DFT results

Compound	Space group	System	Method	Remark	Result
TiWB2	Pmc21	neutral B interstitial, 32-atom cell, from the pure elements	LDA	doubtful: it includes the strain energy of another functional's geometry	formation energy 3.2 eV
D03 Fe3Ga	-	-	PBEsol+DMFT	-	largest lasting moment of a d shell in the paramagnet 2.353 μB; largest instantaneous moment of a d shell 2.630 μB
TiRh8	-	film with its surfaces parallel to the (110) planes, ≈11-Å-thick layer, film plane {100} in the underlying cubic frame, outermost Rh exchanged for Ru	HISS	-	density of states within about 0.2 eV of the Fermi level 0.677 states/eV per atom
Lu2TiSiO7	Cm, monoclinic	-	HLE17	-	computed widest gap near the Fermi level 4.193 eV; computed gap between filled and empty levels 4.193 eV